First-principles data

At the r2SCAN on HSE06 geometries level, interstitial Ta in diamond cubic Si in Fd-3m (charge 0, spin 1/2, about C3v symmetry, nucleus: Si with 4 Si at 2.32 to 2.48 Å and 1 Ta at 2.46 Å, 2.46 Å from the atom with the most spin, mean of 3 alike) (remark: sensitive to the k-mesh) shows a ∫(ρ↑ − ρ↓) dV over the atom's Voronoi cell of 0.023 electrons.